DFT results

BaAl<sub>4</sub> in I4/mmm, tetragonal / DFT (LDA) / average DOS within approximately ±0.2 eV of the Fermi level: 0.266 states/eV per atom
TiSeS in P-3m1, trigonal, uniaxial strain ε = -0.8% along [11-20] / PBE+D3(BJ) / average DOS within approximately ±0.2 eV of the Fermi level: 0.278 states/eV per atom / E<sub>strained</sub> − E<sub>unstrained</sub>: 0.567 meV per atom / uniaxial normal stress (compression negative): -1.054 GPa
SbTe in Fm-3m, cubic, keeping the BiTe lattice / revTPSS (remark: doubtful) / average DOS within approximately ±0.2 eV of the Fermi level: 0.826 states/eV per atom / Fermi velocity averaged over the Fermi surface: 11.51 10⁵ m/s
HfOsSi in P-62m, hexagonal, uniaxial strain ε = +2.4% along [11-20] / r2SCAN+SOC (remark: doubtful: the average over energy may be far from the value at the Fermi level itself, and can even change the other way) / average DOS within approximately ±0.2 eV of the Fermi level: 0.426 states/eV per atom
InBAsSb in Pmm2, orthorhombic / DFT (r2SCAN) / average DOS within approximately ±0.2 eV of the Fermi level: 0.448 states/eV per atom / Fermi velocity averaged over the Fermi surface: 6.979 10⁵ m/s
Ti in Im-3m / DFT (PBEsol) / average DOS within approximately ±0.2 eV of the Fermi level: 2.156 states/eV per atom / Fermi velocity averaged over the Fermi surface: 3.088 10⁵ m/s / energy relative to hcp: 102.5 meV per atom
TiCoPtAl in Pmmm, -2.4% biaxial strain in the (001) plane / DFT (PBEsol) / average DOS within approximately ±0.2 eV of the Fermi level: 0.798 states/eV per atom / Fermi velocity averaged over the Fermi surface: 3.100 10⁵ m/s / spin polarization near the Fermi level: 18.27 % / maximum local spin moment: 0.774 μB
Mo2Co in Fm-3m, at 3 GPa / DFT (PBEsol) / average DOS within approximately ±0.2 eV of the Fermi level: 1.244 states/eV per atom